{"formula": "bare β-Ga2O3(010)", "case": "surface Ga atom (bonded to 3 O, and to F of the adsorbate; 0.1 Å above the adsorbate-free surface's top heavy atom) beside reacted WF6 (split into F5W (on Ga and O) and F (on Ga)), coverage 0.73 per nm²", "xc": "r²SCAN ΔSCF on r²SCAN+rVV10 geometries", "remark": "its lab check passed, but had no case like this; the surface is metastable, as it has a lower form; its calibration, in a metal, may not carry over; other products may be lower", "Ga 2p3/2 binding energy (referenced to the vacuum level of the adsorbate-free surface, calibrated to one measured line) [eV]": 1122.49}